We ran HSE06 on r2SCAN geometries on boron on the silicon site at the undissociated 60° dislocation in Si [Fd-3m] (Burgers vector 1/2⟨110⟩, line along ⟨110⟩, glide plane (111), core structure: glide set, with a 5/7 ring and its core atoms paired along the line, one defect per 15.4 Å of line) (remark: the same calculation in r2SCAN missed its lab check) and found that its binding energy to the dislocation (positive = attractive) at a Fermi level 0.23 eV above the VBM is 0.56 eV and its binding energy to the dislocation (positive = attractive) at a Fermi level 0.73 eV above the VBM is 0.56 eV. We ran r2SCAN on interstitial H at the Si core of the basal 90° Shockley partial in SiC [P63mc] (4H polytype, Burgers vector 1/3⟨1-100⟩, line along ⟨11-20⟩, glide plane (0001), core structure: glide set, with the single-period reconstruction, one defect per 12.3 Å of line) (remark: this method missed its lab check in Si; the clean core has a lower form, which was corrected for) and found that its binding energy to the dislocation (positive = attractive) at a Fermi level 0.51 eV above the VBM is 1.52 eV and its binding energy to the dislocation (positive = attractive) at a Fermi level 2.07 eV above the VBM is 1.21 eV. We ran dielectric-dependent r2SCAN hybrid on r2SCAN geometries on interstitial Zn at the As core of the 90° Shockley partial in GaAs [F-43m] (Burgers vector 1/6⟨112⟩, line along ⟨110⟩, glide plane (111), core structure: glide set, with the double-period reconstruction, one defect per 16.0 Å of line) (remark: the same calculation in r2SCAN missed its lab check in Si; the core shifts or is rebuilt, so it depends on the defects' spacing; includes the potential of a charged line, which depends on the cell) and found that its defect–dislocation interaction energy at E_F = E_g/2 above the VBM, attraction counted as positive, charge -2 at the core and +2 in bulk is 2.33 eV. When substitutional As on the Ge site at the 30° Shockley partial dislocation in Ge [Fd-3m] (Burgers vector 1/6⟨112⟩, line along ⟨110⟩, glide plane (111), core structure: glide set, with its core atoms paired along the line, one defect per 16.1 Å of line) is calculated with HSE06 on r2SCAN geometries (remark: the same calculation in r2SCAN missed its lab check in Si; an electronic state is unsure), the binding energy to the dislocation (positive = attractive) at a Fermi level 0.11 eV above the VBM is 0.18 eV and the binding energy to the dislocation (positive = attractive) at a Fermi level 0.61 eV above the VBM is 0.22 eV. When Cr on Ga's site at the threading edge (a-type) dislocation in GaN [P63mc] (Burgers vector 1/3⟨11-20⟩, line along [0001], glide plane (1-100), core structure: 5/7 ring, one defect per 10.4 Å of line) is calculated with HSE06 on r2SCAN geometries (remark: the same calculation in r2SCAN missed its lab check in Si), the binding energy to the dislocation (positive = attractive) at a Fermi level 1.6 eV above the VBM is 0.49 eV and the binding energy to the dislocation (positive = attractive) at a Fermi level 2.8 eV above the VBM is 1.27 eV. When Ru-site Pd at an ⟨a⟩ edge dislocation of the prismatic slip system in Ru [P6_3/mmc] (1/3⟨11-20⟩(1-100) slip system, line direction ξ = [0001], 1 defect per 8.5 Å of line length) is calculated with r2SCAN on PBEsol geometries (remark: this method missed its lab check in other metals), the defect–dislocation interaction energy, with attraction counted as positive is 0.90 eV. When substitutional Zn on the Rh site at the 1/2⟨110⟩ edge dislocation in Rh [Fm-3m] (b = 1/2⟨110⟩, line direction ⟨112⟩, slip plane (111), defect spacing of 9.3 Å along the line) is calculated with RPBE on PBEsol geometries (remark: the same calculation in r2SCAN missed its lab check in other metals), the defect–dislocation interaction energy, with attraction counted as positive is 0.24 eV.